MgSn3O4 (C2/m), sheet, 1 layer by MVS -> ionization energy 5.49 eV
Mn2HfWO8 (Cmmm), (010) face, 10.5 Å film by PBEsol (remark: not the ground state) -> ionization energy 5.67 eV
GdSeO3Cl (Pnma), (010) face, 7.0 Å film by r2SCAN -> ionization energy 7.45 eV
Ga4N2PAs (Cm), (010) face, 8.8 Å film by LDA -> ionization energy 5.04 eV
ZrTeS4 (C2/m), freestanding sheet, 5 layers by MS-B86bl -> ionization energy 5.78 eV
ZnPbF6 (R-3), (10-10) face, 4.6 Å film by vdW-DF3-opt2 -> ionization energy 8.77 eV
CsAgCdTe2 (I-4m2), (100) face, 9.1 Å film by N12-SX -> ionization energy 4.45 eV
MgCdS2 (Pmmn), (010) face, 13.2 Å film by r2SCAN -> ionization energy 5.54 eV
CdMn2Br6, selenium replacing bromine (Se_{Br}) in a sheet, 1 in 24 by PBEsol -> ionization energy 5.51 eV
Cd4ZnSe2Te3 (Imm2), (010) face, 8.8 Å film by PBEsol -> ionization energy 5.32 eV
Cs2PoI6 (Fm-3m), (111) face, 20.3 Å film by LAK -> ionization energy 6.08 eV
Ba2SiO2S2 (P21/m), (010) face, 6.1 Å film by r2SCAN -> ionization energy 5.32 eV